revPBE gives B substituting for Si (site 2 of 2) in LuSi2NbO8 (space group I-4m2) (1 in 6) a calculated largest E<sub>g</sub> near the Fermi energy of 2.574 eV and a calculated energy of the lowest unoccupied state relative to the highest occupied state of 0.072 eV.

hybrid DFT (HSE06) gives Nb substituting for Ti in TiO2 (space group P3121) (1 in 9) a calculated largest E<sub>g</sub> near the Fermi energy of 4.467 eV, a calculated energy of the lowest unoccupied state relative to the highest occupied state of 0.269 eV, a net μ<sub>spin</sub> per cell of 0.999 μB and a highest spin magnetic moment among all atomic sites of 0.373 μB. In experiments on undoped TiO2 (phase not stated), the band gap is 3.03 eV (0 K).